{"compound": "InTe", "system": "two-dimensional crystal, in-plane uniaxial ε = +1%, ⊥ shortest lattice translation", "method": "AM05", "energy relative to the unstrained cell [meV/atom]": 0.554, "uniaxial stress, positive in tension [N/m]": 0.413}
{"compound": "cubic Nb6AlAs", "space_group": "Pm-3, cubic", "method": "MS2", "density of states within about 0.2 eV of the Fermi level [states/eV per atom]": 1.171}
{"compound": "orthorhombic Fe2Pt3PdNi2", "space_group": "Pmm2, orthorhombic", "system": "under uniaxial strain of -2.4% in the [001] direction", "method": "DFT-LDA", "density of states within about 0.2 eV of the Fermi level [states/eV per atom]": 0.975, "spin polarisation near the Fermi level [%]": -53.01, "largest spin moment on one atom [μB]": 3.122}
{"compound": "rhombohedral PbSc2B2O7", "space_group": "R32, rhombohedral", "method": "DFT (r2SCAN)", "formation energy [eV/atom]": -2.81}